Simulation summary

NaMgScI6 (P312) / PBEsol / E_f -1.37 eV per atom
Ag4SeF2 (P2_1/m) / HSE06 (remark: doubtful: it includes the strain energy of another functional's geometry) / E_f -0.65 eV per atom
Ti3MoIn2 (Cmmm) / PBEsol / E_f -0.23 eV per atom
TaCu3Al2 intermetallic (P6_3/mmc) / PBEsol / E_f -0.16 eV per atom